Computed values

Task: estimate the DFT (PBEsol) result for Ca₃MgF₈ (calcium magnesium fluoride) (Cmmm) ((010) in-plane biaxial strain of -3%).
Answer: E_strain 15.43 meV atom⁻¹ and avg. in-plane stress (+ = tension) -6.809 GPa